Q: What does DFT-PBEsol give for CuNiYMg(110) (F-43m, #216) (9.2 Å film) (remark: doubtful: the k-mesh, or the interpolation on it, may be too coarse)?
A: The density of states within about 0.2 eV of the Fermi level is 0.723 states/eV per atom.

Task: estimate the PET-MAD-S 1.6 (machine-learned potential) result for SnPdTeSe3 (P21, #4).
Answer: shear modulus (Hill average) 10.78 GPa, Young's modulus (Hill average) 27.33 GPa, highest zone-centre vibration of the computed cell 219.7 cm⁻¹, Poisson's ratio (Hill average) 0.268, longitudinal speed of sound in a polycrystal 2.388 km/s and transverse speed of sound in a polycrystal 1.345 km/s

Task: estimate the r2SCAN+D3(BJ) result for SnCu2Br6 (R-3, #148).
Answer: volume 27.0 Å³/atom

Q: What does optB88-vdW give for Al3Ir2La2 (C2/m, #12)?
A: The formation energy is -0.80 eV/atom.